Calculated properties

formula  symmetry  functional  computed E_g [eV]
PdF5  C2/c  HSE06+D3(BJ)  0.00